{"compound": "ferroelectric Pca2_1 HfO₂(111) film sandwiched between Ru(0001) electrodes under short-circuit conditions", "system": "6 cation planes thick, hcp Ru strained to fit the film, abrupt single-domain model, polarization counted from cubic fluorite, with 1/2 O removed for each outermost cation at its top interface, polarized away from the top interface", "method": "PBEsol with a finer k-mesh on r²SCAN+rVV10 geometries", "remark": "not checked against measurements; includes any change in the interface's reconstruction", "uncorrected oxygen removal energy at the stoichiometric interface with respect to O₂ at 0 K [eV per O removed]": 3.70}